DFT results

compound & space group & system & theory & remark & result \\
\hline
SiO$_{2}$/Si(001) interface (model 2) & - & Si dangling bond (backed by three Si, a model of the Pb1 centre) near the interface, 1.1 Å into the Si from interface 2, total charge 0, reaction: Si• + H2O → Si-OH + H & RPBE + transition-state theory with a kT/h prefactor & one path at one site in one model; the released atom ends up bonded, not free; not checked against measurements & log₁₀ of the forward reaction rate (s⁻¹) including zero-point energy at 125 °C 7.0; log₁₀ of the forward reaction rate (s⁻¹) including zero-point energy at 400 °C 9.7; log10 k_−1 (k_−1 in s⁻¹, reverse step, ZPE-corrected) at 125 °C 6.7; log10 k_−1 (k_−1 in s⁻¹, reverse step, ZPE-corrected) at 400 °C 9.5 \\
ZnBr$_{2}$/PtSe$_{2}$ bilayer with CdI$_{2}$-type ZnBr$_{2}$ over PtSe$_{2}$, antiparallel, in AbC BaC stacking & - & sites lettered from the bottom, anions in capitals, strained to a common lattice & rev-vdW-DF2 with spin-orbit coupling & not checked against measurements & E$_{v}$(Γ) vs. top-surface vacuum level -5.552 eV; projected weight of the highest-energy valence band state on layer 1 from the bottom 100 %; projected weight of the highest-energy valence band state on layer 2 from the bottom 0.00 %; conduction band edge at a fraction 0.44 of the Γ→M path, referenced to the vacuum level above the slab -4.402 eV; layer 1 character of the conduction-band minimum (bottom layer = 1) 97 %; layer 2 character of the conduction-band minimum (bottom layer = 1) 3 % \\
the gas-phase oxidative addition Co(CO)3 + CH4 → CoH(CH3)(CO)3 & - & - & ωB97X-D3(BJ) & - & activation entropy ΔS‡ at 298 K and 1 bar for the doublet pathway from isolated reactants -123.6 J/(mol K); ZPE correction to the doublet barrier height measured from the isolated reactants -3.0 kJ/mol \\
a-GaZnO (Ga:Zn = 1:5) & - & Zn atom (bonded to 4 O; 3.35 Å from the defect) at interstitial H (charge -1; as a hydroxyl; nearest metals Zn at 2.2 Å, Zn at 2.4 Å, Zn at 2.4 Å, Zn at 2.4 Å and Zn at 2.8 Å) & LAK on r2SCAN geometries & such values missed their lab check; a learned potential made the glass; it may ionize in a larger cell; metals trap two of the electrons, and in HSE06 such forms are almost never as stable as charge +1; includes a lasting rearrangement of the glass & ⁶⁷Zn NQCC (C_Q) 13.9 MHz \\
InGaZnO$_{4}$ (indium gallium zinc oxide) & P2/m & $\mathrm{Li_{Zn}}$–$\mathrm{F_{i}}$, Ga and Zn ordered in rows, charge -1, spin 1/2, about C1 symmetry, nucleus: Li with 1 F at 1.80 Å and 3 O at 1.96 to 2.00 Å, part of the defect, 2.68 Å from the atom with the most spin & DFT-HSE06 & - & a$_{iso}$(⁷Li) -0.80 MHz; lithium-7 axial hyperfine parameter (A∥ − a$_{iso}$)/2 1.23 MHz; ⁷Li quadrupole coupling constant (QCC) -0.20 MHz; quadrupole asymmetry parameter 0.39; spin-up minus spin-down electron count in the atom's Voronoi cell -0.001 electrons \\
the aqueous cleavage of the Si-O bond of Si(OH)3-OSiH3 (a cluster model of SiO2) by H3PO4 & - & 2 further explicit waters, etchant at 1 mol/L, associative path & LC-ωPBE-D3(BJ)/SMD//B3LYP-D4 & this method missed its lab check; a structure keeps a stray imaginary mode & Gibbs energy of activation Δ‡G for TS1 measured from the isolated reactants (formation of the Si-O bond, 25 °C) 43.9 kJ/mol; Gibbs free energy of the second intermediate (adduct) relative to the separated reactants at 25 °C 55.1 kJ/mol \\
a-GaZnO (Ga:Zn = 2:1) & - & Zn atom (bonded to 4 O; 2.98 Å from the defect) at an O vacancy holding two H (charge +2; as one H on metal and a hydroxyl; the missing O was bonded to 2 Ga and 1 Zn; nearest metals Ga at 1.8 Å, Ga at 1.9 Å, Zn at 3.2 Å, Ga at 3.4 Å and Ga at 3.5 Å) & HSE06 on r2SCAN geometries & such values missed their lab check; a learned potential made the glass & ⁶⁷Zn NQCC (C_Q) 22.0 MHz \\
In vacancy close to the interface between Al$_{2}$O$_{3}$ and the In-terminated InP(001) surface & - & 6.5 Å into the InP from interface 1, the upper cation-terminated (001) face of InP against Al2O3, at a site bonded to 4 P, Fermi level at the VBM of InP, against tetragonal In & DFT-HSE06 & one site in one model; the defect moves or rebonds away from this site; a hybrid's energy for a metal is a doubtful reference; not checked against measurements & ΔE$_{f}$, charge state 0 3.64 eV; ΔE$_{f}$, charge state -1 4.99 eV \\